Calculated properties

- MgO, interstitial H atom (Hᵢ), defect charge of -1: r2SCAN isotropic on-site force constant of H 11.0 eV/Å²
- BN [F-43m], interstitial H, charge +1: PBEsol (remark: from a small supercell, whose images affect the defect strongly; rough, as an atom is too loosely held to be harmonic) minimum principal value of the onsite force-constant tensor Φ_ii of the hydrogen atom 1.8 eV/Å², middle eigenvalue of the on-site force-constant matrix of H 8.2 eV/Å², on-site IFC of H (stiffest axis) 33.2 eV/Å²
- GaSb, substitutional H impurity at the Sb site (H_Sb), charge state -2, H relaxed off-center, resembling an interstitial–vacancy pair: HSE06 (remark: from a small supercell, whose images affect the defect strongly; rough, as an atom is too loosely held to be harmonic) minimum principal value of the onsite force-constant tensor Φ_ii of the hydrogen atom 0.8 eV/Å², middle eigenvalue of the on-site force-constant matrix of H 1.9 eV/Å², on-site IFC of H (stiffest axis) 10.1 eV/Å²
- zinc-blende GaAs [F-43m], interstitial H, charge +1: PBEsol (remark: from a small supercell, whose images affect the defect strongly; rough, as an atom is too loosely held to be harmonic) minimum principal value of the onsite force-constant tensor Φ_ii of the hydrogen atom 0.4 eV/Å², middle eigenvalue of the on-site force-constant matrix of H 0.4 eV/Å², on-site IFC of H (stiffest axis) 14.8 eV/Å²
- diamond cubic Si [Fd-3m], interstitial H, charge +1: PBEsol (remark: rough, as an atom is too loosely held to be harmonic; rough, as it relaxed to another structure than r2SCAN's; that move may be an artifact of one k-point; rough, as its distortion may be an artifact of one k-point) minimum principal value of the onsite force-constant tensor Φ_ii of the hydrogen atom 0.3 eV/Å², middle eigenvalue of the on-site force-constant matrix of H 1.9 eV/Å², on-site IFC of H (stiffest axis) 13.1 eV/Å²
- bixbyite In₂O₃, interstitial H atom (Hᵢ), defect charge of +1: r2SCAN minimum principal value of the onsite force-constant tensor Φ_ii of the hydrogen atom 2.7 eV/Å², middle eigenvalue of the on-site force-constant matrix of H 3.8 eV/Å², on-site IFC of H (stiffest axis) 37.8 eV/Å²
- AlN, interstitial H atom (Hᵢ), defect charge of +1: PBEsol (remark: rough, as an atom is too loosely held to be harmonic) minimum principal value of the onsite force-constant tensor Φ_ii of the hydrogen atom 0.7 eV/Å², middle eigenvalue of the on-site force-constant matrix of H 0.7 eV/Å², on-site IFC of H (stiffest axis) 42.4 eV/Å²
- InAs, interstitial H atom (Hᵢ), defect charge of +1: HSE06 (remark: rough, as an atom is too loosely held to be harmonic) minimum principal value of the onsite force-constant tensor Φ_ii of the hydrogen atom 0.5 eV/Å², middle eigenvalue of the on-site force-constant matrix of H 0.5 eV/Å², on-site IFC of H (stiffest axis) 16.7 eV/Å²
- β-Si₃N₄, substitutional H impurity at the N site (H_N), N 2c site on the threefold axis, +2 charge state: r2SCAN (remark: rough, as a distortion around the defect is nearly unstable) minimum principal value of the onsite force-constant tensor Φ_ii of the hydrogen atom 3.0 eV/Å², middle eigenvalue of the on-site force-constant matrix of H 4.5 eV/Å², on-site IFC of H (stiffest axis) 4.7 eV/Å²
- cubic BP, interstitial H atom (Hᵢ), defect charge of -1: PBEsol (remark: from a small supercell, whose images affect the defect strongly) isotropic on-site force constant of H 4.1 eV/Å²
- 3C-SiC [F-43m], H on C's site, neutral, 1 unpaired electron, H relaxed off the site: HSE06 (remark: from a small supercell, whose images affect the defect strongly) minimum principal value of the onsite force-constant tensor Φ_ii of the hydrogen atom 3.0 eV/Å², middle eigenvalue of the on-site force-constant matrix of H 4.1 eV/Å², on-site IFC of H (stiffest axis) 5.3 eV/Å²
- InP, interstitial H atom (Hᵢ), defect charge of -1: r2SCAN (remark: rough, as an atom is too loosely held to be harmonic) minimum principal value of the onsite force-constant tensor Φ_ii of the hydrogen atom 1.8 eV/Å², middle eigenvalue of the on-site force-constant matrix of H 2.3 eV/Å², on-site IFC of H (stiffest axis) 2.6 eV/Å²
- zincblende AlP [F4̄3m], interstitial H atom (Hᵢ), defect charge of +1: HSE06 (remark: rough, as an atom is too loosely held to be harmonic) minimum principal value of the onsite force-constant tensor Φ_ii of the hydrogen atom 0.4 eV/Å², middle eigenvalue of the on-site force-constant matrix of H 0.7 eV/Å², on-site IFC of H (stiffest axis) 20.8 eV/Å²
- tetragonal rutile SnO₂, interstitial H atom (Hᵢ), defect charge of +1: HSE06 minimum principal value of the onsite force-constant tensor Φ_ii of the hydrogen atom 2.5 eV/Å², middle eigenvalue of the on-site force-constant matrix of H 4.9 eV/Å², on-site IFC of H (stiffest axis) 42.1 eV/Å²
- cubic BAs [F4̄3m], interstitial H atom (Hᵢ), defect charge of -1: r2SCAN minimum principal value of the onsite force-constant tensor Φ_ii of the hydrogen atom 5.1 eV/Å², middle eigenvalue of the on-site force-constant matrix of H 5.1 eV/Å², on-site IFC of H (stiffest axis) 20.6 eV/Å²
- wurtzite InN [P63mc], interstitial H, charge +1: HSE06 (remark: from a small supercell, whose images affect the defect strongly; rough, as an atom is too loosely held to be harmonic) minimum principal value of the onsite force-constant tensor Φ_ii of the hydrogen atom 2.6 eV/Å², middle eigenvalue of the on-site force-constant matrix of H 2.6 eV/Å², on-site IFC of H (stiffest axis) 37.4 eV/Å²
- AlAs, interstitial H atom (Hᵢ), defect charge of -1: PBEsol minimum principal value of the onsite force-constant tensor Φ_ii of the hydrogen atom 2.0 eV/Å², middle eigenvalue of the on-site force-constant matrix of H 3.1 eV/Å², on-site IFC of H (stiffest axis) 3.9 eV/Å²
- GaN, substitutional H impurity at the N site (H_N), neutral, H relaxed off-center, resembling a vacancy-interstitial pair: PBEsol (remark: from a small supercell, whose images affect the defect strongly) minimum principal value of the onsite force-constant tensor Φ_ii of the hydrogen atom 1.8 eV/Å², middle eigenvalue of the on-site force-constant matrix of H 2.1 eV/Å², on-site IFC of H (stiffest axis) 11.3 eV/Å²